Computed values

VTe2/ZrSe3 monolayer junction / r2SCAN+rVV10 with HSE06 band edges (remark: this method failed a lab check: a barrier's change between two contacts, against spectra) / n-SBH: 0.389 eV / p-SBH: 0.835 eV
Ag on a ZnSe(001) substrate / r2SCAN with HSE06 band edges (remark: this method failed a lab check: a barrier's change between two contacts on one III–V crystal; this method failed a lab check: a barrier's change between two nitrides or other such compounds on Si or Ge) / n-SBH: 1.31 eV / p-SBH: 0.98 eV; vs experiment: Ag on ZnSe: Schottky barrier for electrons = 1.22 eV (300 K, n-type)
HfO2(011) (Pbca)/TiAl(101) interface / r2SCAN+rVV10 (remark: this method missed its lab check) / static εzz of the film (z along the normal): 20.1
PdSi on a Si(110) substrate, with Zn segregation / r2SCAN with HSE06 band edges (remark: this method failed its lab check) / n-SBH: 0.60 eV / p-SBH: 0.52 eV